Computed values

compound & space group & system & measured & functional & remark & result \\
\hline
HgBiAs & R3m, No. 160 & - & - & DFT (PBEsol) & - & ρ 9.743 g cm⁻³; average nearest-neighbour interatomic distance 2.881 Å; a-axis length 4.019 Å; c 17.71 Å; mean distance between the bismuth site and the 3 closest atoms 2.818 Å \\
ordered Ga0.2Al0.8N & I-4, No. 82 & - & - & DFT (PBEsol) & - & static dielectric constant κ 8.9 \\
SnGeSi4 & Imm2 & - & - & GFN1-xTB (tight binding) & - & GH 34.10 GPa; Young's modulus (Voigt–Reuss–Hill average) 89.32 GPa; VRH Poisson's ratio 0.310; calculated Vickers hardness (empirical relation) 5.149 GPa; polycrystalline longitudinal sound velocity 5.926 km s⁻¹; polycrystalline shear wave velocity 3.111 km s⁻¹ \\
ordered Mg0.5Hg0.5Te & P3m1, No. 156 & - & - & hybrid DFT (HSE06) & - & computed band gap Eg 1.00 eV \\
Au3Cu5 & Cmmm & at 6 GPa & - & DFT (r2SCAN) & - & distance from gold to the furthest atom in its first coordination sphere 2.772 Å; volume change -3.374 % \\
KInSi & P-6m2, No. 187 & - & - & DFT (r2SCAN) & doubtful: the gap is so narrow that the bands may be inverted & average electron effective mass 0.47 m0 \\
In4As2NP & Cm, No. 8 & P = 0.5 GPa & - & PET-MAD-S 1.6 (machine-learned potential) & without LO-TO splitting & maximum zone-center phonon frequency (no LO-TO splitting) 456 cm⁻¹ \\
Al2Ga4As3Sb3 & P3m1, No. 156 & - & - & HSE12 & - & computed minimum direct band gap 0.774 eV \\
Ba2SrSO6 & Fm-3m, No. 225 & - & - & PET-OMAD-S (machine-learned potential) & without LO-TO splitting & maximum zone-center phonon frequency (no LO-TO splitting) 733 cm⁻¹ \\
ordered Mg0.5Cd0.25Zn0.25Se & P3m1, No. 156 & - & - & PET-OMat-S (machine-learned potential) & - & min. optical phonon freq. at Γ (imag. as negative) 31.62 cm⁻¹; average lattice thermal conductivity at room temperature 5.347 W/m-K; basal-plane (⊥ c) lattice thermal conductivity at room temperature 5.984 W/m-K; c-axis κ_lat at room temperature 4.075 W/m-K; κl,avg (300 K, no isotope scattering) 5.537 W/m-K \\
HfNb3Mo2N6 & P3m1, No. 156 & - & - & DFT (PBEsol) & - & V/N 10.4 Å3/atom \\
MnAl (manganese aluminum) & P4/mmm, No. 123 & - & MnAl (τ, P4/mmm): ordered moment = 1.94 μB (for Mn) & HSEsol & - & N(E) within ~0.2 eV of EF 0.319 states/eV per atom; near-EF spin polarization -52.32 %; largest local magnetic moment (spin contribution) 3.831 Bohr magnetons \\